DFT results

When ZnB2O4 (phase not stated) is measured, the density is 4.2 g/cm³ (single crystal). According to r2SCAN, tetragonal zinc metaborate (ZnB2O4) in I-4 has a calculated density of 4.32 g cm⁻³, an E<sub>compound</sub> − E<sub>competing</sub> phases of 34 meV atom⁻¹ and a cohesive energy per atom of 5.92 eV atom⁻¹.